Computed values

formula  symmetry  method  result
tetragonal Sr2Pd4ZnSn3  P-4m2, no. 115  r2SCAN  (ρλ)_max (worst transport axis) 27.2 ×10⁻¹⁶ Ω m²
tetragonal V5Ru4Pt  P4/mmm, no. 123  r2SCAN  (ρλ)_max (worst transport axis) 38.3 ×10⁻¹⁶ Ω m²; current spin polarization 12 %
orthorhombic Li2Ba2Cd  Immm, no. 71  r2SCAN  (ρλ)_max (worst transport axis) 36.5 ×10⁻¹⁶ Ω m²; current spin polarization -47 %
Y3Ru3Al  Cmcm  r2SCAN  (ρλ)_max (worst transport axis) 25.7 ×10⁻¹⁶ Ω m²
tetragonal SmRu2Si2  I4/mmm, no. 139  r2SCAN  (ρλ)_max (worst transport axis) 17.3 ×10⁻¹⁶ Ω m²
tetragonal BaAu2In2  I4/mmm, no. 139  r2SCAN  (ρλ)_max (worst transport axis) 21.0 ×10⁻¹⁶ Ω m²
hexagonal LaPt2Zn3  P6/mmm, no. 191  r2SCAN  (ρλ)_max (worst transport axis) 19.8 ×10⁻¹⁶ Ω m²
rhombohedral YbZrAs2  R-3m, no. 166  r2SCAN  (ρλ)_max (worst transport axis) 38.9 ×10⁻¹⁶ Ω m²
monoclinic ScNb3Mn8  Cm, no. 8  r2SCAN  (ρλ)_max (worst transport axis) 63.1 ×10⁻¹⁶ Ω m²
FeZnGe4  I4/mcm  r2SCAN  (ρλ)_max (worst transport axis) 74.0 ×10⁻¹⁶ Ω m²
monoclinic La8InGa2  C2/m, no. 12  r2SCAN  (ρλ)_max (worst transport axis) 42.8 ×10⁻¹⁶ Ω m²
tetragonal TiPd2Al3  P4/mmm, no. 123  r2SCAN  (ρλ)_max (worst transport axis) 16.4 ×10⁻¹⁶ Ω m²
hexagonal Ta2Fe3Sn  P6_3/mmc, no. 194  r2SCAN  (ρλ)_max (worst transport axis) 32.1 ×10⁻¹⁶ Ω m²
BaAg6In4  P-6  r2SCAN  (ρλ)_max (worst transport axis) 15.9 ×10⁻¹⁶ Ω m²
orthorhombic Zr2IrPt  Pmc2_1, no. 26  r2SCAN  (ρλ)_max (worst transport axis) 19.5 ×10⁻¹⁶ Ω m²
orthorhombic Cu5AlSi  Cmcm, no. 63  r2SCAN  (ρλ)_max (worst transport axis) 16.0 ×10⁻¹⁶ Ω m²
tetragonal NbNi5Zn4  P4/mmm, no. 123  r2SCAN  (ρλ)_max (worst transport axis) 11.2 ×10⁻¹⁶ Ω m²
trigonal Pd2RhTe6  P-31m, no. 162  r2SCAN+rVV10  (ρλ)_max (worst transport axis) 25.7 ×10⁻¹⁶ Ω m²
LaYGeSe  R3m  r2SCAN+rVV10  (ρλ)_max (worst transport axis) 102 ×10⁻¹⁶ Ω m²
tetragonal Fe4NiPd15  P4/mmm, no. 123  r2SCAN  (ρλ)_max (worst transport axis) 15.5 ×10⁻¹⁶ Ω m²; current spin polarization 68 %
CaAg4ZnGa2  R-3m  r2SCAN  (ρλ)_max (worst transport axis) 18.8 ×10⁻¹⁶ Ω m²
tetragonal Ca2Pt4SnSi3  P-4m2, no. 115  r2SCAN  (ρλ)_max (worst transport axis) 76.6 ×10⁻¹⁶ Ω m²
trigonal La3Bi2Se  P-3m1, no. 164  r2SCAN+rVV10  (ρλ)_max (worst transport axis) 55.4 ×10⁻¹⁶ Ω m²
CrNi15Ge4  P4/mmm  r2SCAN  (ρλ)_max (worst transport axis) 50.4 ×10⁻¹⁶ Ω m²; current spin polarization 12 %
monoclinic Cu12Zn5Ga2  C2/m, no. 12  r2SCAN  (ρλ)_max (worst transport axis) 12.0 ×10⁻¹⁶ Ω m²
orthorhombic Cu2SiSe3  Imm2, no. 44  r2SCAN  (ρλ)_max (worst transport axis) 899 ×10⁻¹⁶ Ω m²
Pd8BiAs2  P-1  r2SCAN  (ρλ)_max (worst transport axis) 27.3 ×10⁻¹⁶ Ω m²
Nb6AlSn  Amm2  r2SCAN  (ρλ)_max (worst transport axis) 32.0 ×10⁻¹⁶ Ω m²
Ti5Nb5As6  Amm2  r2SCAN  (ρλ)_max (worst transport axis) 36.2 ×10⁻¹⁶ Ω m²
tetragonal Ag4In  I4/m, no. 87  r2SCAN  (ρλ)_max (worst transport axis) 9.80 ×10⁻¹⁶ Ω m²
monoclinic Sr3Pd4Sn2  C2/m, no. 12  r2SCAN  (ρλ)_max (worst transport axis) 81.0 ×10⁻¹⁶ Ω m²
monoclinic Fe2RhSe4  C2/m, no. 12  r2SCAN+rVV10  (ρλ)_max (worst transport axis) 74.4 ×10⁻¹⁶ Ω m²